Computed values

F2/Si(111):Cl, with each top-layer Si bonded to a single Cl, molecularly adsorbed at 0.87 per nm² | RPBE-D3//r2SCAN+rVV10 (remark: not checked against measurements; at best metastable, as a reacted form is lower in r2SCAN+rVV10) | adsorption energy, negative when adsorption is favourable: -0.05 eV
fluorinated (001) surface of monoclinic HfO2 with a bridging F coverage of 7.6 nm⁻², C atom (bonded to H and 2 C) of intact adsorbed hexafluoroacetylacetone (enol), coverage = 0.95/nm2 | HSE06 ΔSCF on r2SCAN+rVV10 geometries (remark: not checked against measurements; one of several forms of this termination; the surface is metastable, as it has a lower form; at best metastable, as a reacted form is lower) | C 1s core-level shift relative to C bonded to H and 2 C in gas-phase Hhfac: -1.71 eV
α-Al2O3 in R-3c, C on Al's site next to Zn on Al's site, charge +3, spin 3/2, about C3 symmetry, nucleus: Al with 6 O at 1.81 to 2.03 Å, 1.93 Å from the atom with the most spin, mean of 3 alike | PBEsol on HSE06 geometries (remark: a state with opposed spins is lower; the ground state is unsure) | ²⁷Al quadrupolar coupling constant: 4.76 MHz | integrated spin magnetization in the atom's Voronoi volume: -0.004 electrons
a free-standing (011) film of 12 cation layers cut from antipolar orthorhombic (Pbca) Hf0.5Zr0.5O2, indexed on a 10.0 × 5.2 × 5.1 Å cell, Hf and Zr in alternate planes, bare | r2SCAN+rVV10 (remark: not checked against measurements) | mean bond length in cation plane 7 from the higher-E_vac surface: 2.142 Å | mean bond length in cation plane 8 from the higher-E_vac surface: 2.142 Å | mean bond length in cation plane 9 from the higher-E_vac surface: 2.143 Å | mean bond length in cation plane 10 from the higher-E_vac surface: 2.145 Å | mean bond length in cation plane 11 from the higher-E_vac surface: 2.137 Å | mean bond length in cation plane 12 from the higher-E_vac surface: 2.041 Å
(001) surface of monoclinic WO3, bare at first, after ligand exchange of 0.9 O per nm² at a ratio of 2 Cl per O, removal of one surface atom as WO2Cl2(g), A = 1.08 nm² per surface cell | rev-vdW-DF2//r2SCAN+rVV10 (remark: not checked against measurements; an upper bound) | energy cost of removal at the easiest site found, with any ligands abstracted from the surface: 3.49 eV
GaN/Si3N4 heterostructure formed on the polar surfaces of GaN, N vacancy (charge +3; 6.0 Å into the GaN from the interface at the N face (000-1) of GaN; nearest its centre are Ga at 2.4 Å, Ga at 2.4 Å and Ga at 2.4 Å) in a stack | PBEsol on HSE06 geometries (remark: atoms' shifts narrowly missed their lab check; one small model of the interface) | defect-induced ΔE_B(Ga 2p) (initial state, averaged over 4 atoms 2.4 Å from the defect center): 1.92 eV | defect-induced initial-state N 1s binding-energy shift averaged over 10 atoms 3.2 Å from the defect center (lower-valued of 2 site types at that distance): 1.29 eV | initial-state N 1s core-electron binding energy shift (ΔCEBE) induced by the defect on one atom lying 3.2 Å from its centre, the higher in value of 2 classes at that radius: 1.33 eV | Ga 2p ΔBE due to the defect (initial state, single atom, r = 3.2 Å from the defect centre): 1.16 eV | N 1s ΔBE due to the defect (initial state, single atom, r = 3.3 Å from the defect centre): 1.26 eV
amorphous SiO2 bearing 4.1 fluorine atoms per square nanometer, O atom (bonded to H and P; donating an H bond to O) of intact adsorbed BuPO3H2, coverage = 0.69/nm2 | PBEsol ΔSCF on r2SCAN+rVV10 geometries (remark: not checked against measurements; one small patch, and a learned potential made the glass; the surface is metastable, as it has a lower form) | core-level O 1s binding-energy shift (relative to O bonded to H and P in gaseous BuPO3H2): 0.25 eV
substitutional Ti on the W site in freestanding 2H-WTe2 monolayer | HSE06 (remark: such values missed their lab check) | (-2/-1) thermodynamic transition level above the valence band edge: 1.31 eV | (-2/-1) thermodynamic transition level below the conduction band edge: 0.22 eV | (-1/-2) transition level referenced to vacuum: -3.69 eV
monoclinic ZrO2 in P21/c, Mn on Zr's site, charge +1, spin 2, about C1 symmetry, nucleus: Zr with 7 O at 2.04 to 2.28 Å, 3.14 Å from the atom with the most spin | PBEsol on HSE06 geometries (remark: hardly checked against measurements for such a metal; the isotropic part lacks core polarization) | ⁹¹Zr anisotropic hyperfine coupling constant b (A∥ = a + 2b): -0.59 MHz
AlCpCl2 adsorbed on Al-terminated NiAl(100) | rev-vdW-DF2 (remark: this method missed its lab check on binding energies; an adsorbate's ring lies on the surface, and has nearly left its metal; some starts fell apart, so it may be short-lived) | adsorption Gibbs free energy ΔG_ads(T, p) at T = 200 °C and p = 10 Pa, harmonic approximation: -1.82 eV | adsorption Gibbs free energy ΔG_ads(T, p) at T = 300 °C and p = 10 Pa, harmonic approximation: -1.51 eV | adsorption Gibbs free energy ΔG_ads(T, p) at T = 400 °C and p = 10 Pa, harmonic approximation: -1.21 eV
alpha-Si3N4, Mn interstitial defect (Mn_i) | HSE06 (remark: a lower state may be missing; a further charge may be stable; this method missed its lab check) | q_max (stable charge states): 2 e
an O vacancy near the interface of amorphous HfO2 on amorphous SiO2 (model 2), 1.0 Å into the amorphous HfO2 from interface 1 | HSE06 (remark: one site in one model; shallow levels aren't counted; a lower structure may be missing) | stable defect charge at E_F − E_V = 0, with E_V that of a-HfO2: 2 e | stable charge state at the CBM of amorphous HfO2: 0.00 e
reaction Rh(Me-amd)(CO)2* → Rh(Me-amd)(CO)* + CO* on Rh(111) precovered with 6.4 CH3 per nm², 1.57 nm² cell, Me-amd: N,N'-dimethylacetamidinate | harmonic transition-state theory on optB88-vdW//rev-vdW-DF2 (remark: the same calculation in rev-vdW-DF2 missed its lab check on clean surfaces' barriers; the saddle has no imaginary mode on a rigid slab; may be too fast, as any rise to the separated fragments isn't counted) | log10 of the rate constant of the forward reaction in s⁻¹ at 200 °C: 12.7 | log10 of the rate constant of the forward reaction in s⁻¹ at 300 °C: 12.8 | log10 of the rate constant of the forward reaction in s⁻¹ at 400 °C: 12.8
Ru(0001) (clean surface), ordered monolayer of the phosphonic acid C18H39O3P (R-PO(OH)2 → RPO3* + H2, R = octadecyl) | r2SCAN+rVV10 on rev-vdW-DF2 geometries (remark: this kind of calculation missed its lab check) | packing density with the lowest energy per molecule among 3.17, 3.97 and 4.54: 4.54 molecules/nm²
isolated Sn adatom at the A-type step (square microfacet) of Cu(111) | transition-state theory on PBEsol with r2SCAN+rVV10's prefactor (remark: the same calculation in r2SCAN+rVV10 missed its lab check on barriers; only a scale, as the barrier is under 3 kT) | terrace hopping rate per path at 25 °C: 2.5e+11 s⁻¹ | terrace hopping rate per path at 100 °C: 3.4e+11 s⁻¹ | terrace hopping rate per path at 250 °C: 4.9e+11 s⁻¹ | terrace hopping rate per path at 400 °C: 6e+11 s⁻¹
the reaction CH2CCH* → CHCCH* + H* on Mo/Si-terminated tetragonal MoSi2(110) | r2SCAN+rVV10//rev-vdW-DF2 (remark: the same calculation in rev-vdW-DF2 missed its lab check) | forward activation barrier from the adsorbed reactant: 0.88 eV
interstitial O near the interface of amorphous Al2O3 on amorphous SiO2, 2.7 Å into the amorphous Al2O3 from interface 1, bonded to 1 Al + 1 Si at charge 0, bonded to 3 Al at charge -2 | TASK (remark: one site in one model; a metastable level in HSE06; the defect moves or rebonds away from this site; its depth differs with its charge; the same calculation in HSE06 missed its lab check) | (0/-1) charge transition level above the a-Al2O3 VBM: 0.89 eV
amorphous In-Ga-Zn oxide (In:Ga:Zn = 5:1:3), Zn atom (bonded to 4 O; 3.13 Å from the defect) at interstitial H (charge -1; as a hydroxyl; nearest metals Zn at 2.4 Å, Zn at 2.5 Å, In at 2.7 Å, In at 3.0 Å and Zn at 3.1 Å) | r2SCAN (remark: such values missed their lab check; a learned potential made the glass; it may ionize in a larger cell; metals trap two of the electrons, and in HSE06 such forms are almost never as stable as charge +1) | ⁶⁷Zn quadrupole coupling constant (C_Q): 19.8 MHz | EFG tensor asymmetry: 0.67
low-density amorphous structure of InGaZnO4 at 5.24 grams per cubic centimetre, metal with a share of the trapped electrons at an O vacancy holding one H (charge -1; with two electrons trapped on metals) | HSE06 ΔSCF on r2SCAN geometries (remark: not checked against measurements; a learned potential made the glass; without the cell's charged background, about 0.2 eV higher per unit of positive charge; some sites may ionize in a larger cell; most sites are probably less stable than at charge +1) | average Ga 2p binding energy shift for 11 sites occupied by Ga, with respect to the Ga average in the defect-free film: -0.60 eV | min. ΔBE(Ga 2p) (11 Ga sites, vs. mean Ga BE of the defect-free film): -0.99 eV | Ga 2p core-level shift (CLS) from the mean Ga 2p BE of the defect-free film, maximum across the 11 sites that are Ga: -0.01 eV | average Zn 2p binding energy shift for 11 sites occupied by Zn, with respect to the Zn average in the defect-free film: -0.04 eV | min. ΔBE(Zn 2p) (11 Zn sites, vs. mean Zn BE of the defect-free film): -0.63 eV | Zn 2p core-level shift (CLS) from the mean Zn 2p BE of the defect-free film, maximum across the 11 sites that are Zn: 0.61 eV
Ir(C2H4)Cp adsorbed on Ir(100) | r2SCAN+rVV10//rev-vdW-DF2 (remark: the same calculation in rev-vdW-DF2 missed its lab check; an adsorbate's ring lies on the surface, and has nearly left its metal) | formation energy, ΔE_form, using solid Ir, CH4 gas and H2 gas as references: 5.33 eV
an extra Co atom in amorphous SiO2 of ordinary density, built by bond switching, charge +1, mean over cells' lowest sites | r2SCAN (remark: this method missed its lab check; the glass is a bond-switching model) | distance from Co to its nearest neighbor: 2.12 Å
gaseous GeH3(OSiMe3), name: (trimethylsiloxy)germane | CCSD(T)//ωB97X-D3(BJ) (remark: not checked against measurements) | vertical ionisation energy (VIE): 10.10 eV | adiabatic ionisation potential (AIP): 9.16 eV
diamond-cubic Ge in Fd-3m, interstitial vanadium (V, which isn't a vacancy), at the measured lattice, charge +1, spin 2, about Td symmetry, nucleus: Ge with 4 Ge at 2.45 to 2.51 Å and 1 V at 2.85 Å, 2.85 Å from the atom with the most spin, mean of 6 alike | HSE06 (remark: a mean over unlike nuclei or directions; the isotropic part lacks core polarization) | smallest-magnitude principal value of the ⁷³Ge hyperfine tensor: 0.80 MHz | principal HFCC A(⁷³Ge), intermediate in magnitude: 1.32 MHz | principal ⁷³Ge HFCC of greatest magnitude: -1.56 MHz
reaction HfH(NH2)CpCl2* → HfH(NH2)CpCl* + Cl* on Hf/N-terminated HfN(100) | rev-vdW-DF2 (remark: this method puts whole depositions too far uphill) | reaction energy with each species adsorbed separately: -0.34 eV